(114)-oriented TiPd$_4$Zn$_3$ surface (I4/mmm); RPBE (remark: on (114), C next to Ti, H to Pd and Ti); dissociative adsorption barrier of gas-phase CH$_4$ (RPBE) 1.02 eV; DFT-RPBE transition state energy for dissociative chemisorption of CH$_4$ 1.02 eV; DFT-RPBE energy of side-by-side CH$_4$ dissociation products 0.51 eV
(210)-oriented HfVAs surface (Pnma); RPBE (remark: on (210), next to V); dissociative adsorption barrier of gas-phase CH$_4$ (RPBE) 0.811 eV; DFT-RPBE transition state energy for dissociative chemisorption of CH$_4$ 0.81 eV
(103)-oriented PrNi$_5$B$_2$ surface (Immm); RPBE (remark: on (103), next to Ni); dissociative adsorption barrier of gas-phase CH$_4$ (RPBE) 0.982 eV; DFT-RPBE transition state energy for dissociative chemisorption of CH$_4$ 0.98 eV
(0001)-oriented Ti$_6$Pb$_2$O surface (P-3m1); RPBE (remark: on (0001), next to Ti); dissociative adsorption barrier of gas-phase CH$_4$ (RPBE) 0.805 eV; DFT-RPBE transition state energy for dissociative chemisorption of CH$_4$ 0.80 eV; DFT-RPBE energy of side-by-side CH$_4$ dissociation products -1.31 eV
Hf2AlC MAX phase (P63/mmc), (0001) surface; RPBE (remark: on the Hf side of (0001), next to Hf); dissociative adsorption barrier of gas-phase CH$_4$ (RPBE) 0.865 eV; DFT-RPBE transition state energy for dissociative chemisorption of CH$_4$ 0.87 eV; DFT-RPBE energy of side-by-side CH$_4$ dissociation products -1.77 eV
(0001)-oriented Zr$_2$AlC MAX phase surface (P6$_3$/mmc); RPBE (remark: on the Zr side of (0001), next to Zr); dissociative adsorption barrier of gas-phase CH$_4$ (RPBE) 0.717 eV; DFT-RPBE transition state energy for dissociative chemisorption of CH$_4$ 0.72 eV; DFT-RPBE energy of side-by-side CH$_4$ dissociation products -1.72 eV
Pd4GaSi (Pmc21), (102) surface; RPBE (remark: on the PdGa side of (102), next to Pd); dissociative adsorption barrier of gas-phase CH$_4$ (RPBE) 1.40 eV; DFT-RPBE transition state energy for dissociative chemisorption of CH$_4$ 1.40 eV; DFT-RPBE energy of side-by-side CH$_4$ dissociation products 1.11 eV
(114)-oriented Pd$_{12}$SnBi$_3$ surface (P4/mmm); RPBE (remark: on (114), next to Pd); dissociative adsorption barrier of gas-phase CH$_4$ (RPBE) 1.49 eV; DFT-RPBE transition state energy for dissociative chemisorption of CH$_4$ 1.49 eV; DFT-RPBE energy of side-by-side CH$_4$ dissociation products 1.17 eV